Calculated properties

| formula | symmetry | functional | highest polar longitudinal frequency [cm-1] |
|---|---|---|---|
| Ba2MnS3 | Pnma | r2SCAN+rVV10 and HSE06 | 325 |
| KTbS2 | #166 | r2SCAN and r2SCAN+rVV10 | 302 |
| GaAl7N8 | #8 | r2SCAN | 904 |
| LiC5H3O4N2·H2O | #1 | r2SCAN and r2SCAN+rVV10 | 3571 |
| Cs3BAs2 | #15 | r2SCAN and r2SCAN+rVV10 | 1025 |
| C6H16Cl2N2O3 | #4 | r2SCAN and r2SCAN+rVV10 | 3397 |
| La2CuRuO6 | #12 | PBEsol+U | 662 |
| Y3PO3 | #12 | r2SCAN | 638 |